transition-state theory on RPBE//r²SCAN+rVV10 gives the reaction O-InMe(dmp)* + H2O → O-In(OH)(dmp)* + CH4 (co-reactant's ligand exchange; following O-H* + InMe2(dmp) → O-InMe(dmp)* + CH4; the grafted In is bonded to one O of the surface; dmp = 3-dimethylaminopropyl) on hydroxylated α-cristobalite SiO2(101) (single silanols, 4.9 OH/nm²) (1.63 nm² cell) (remark: r2SCAN+rVV10 missed its lab check on barriers) a decadic logarithm of the unimolecular rate constant (s⁻¹) for reaction of the adsorbed complex at 300 °C of 2.1 and a decadic logarithm of the unimolecular rate constant (s⁻¹) for reaction of the adsorbed complex at 400 °C of 3.6.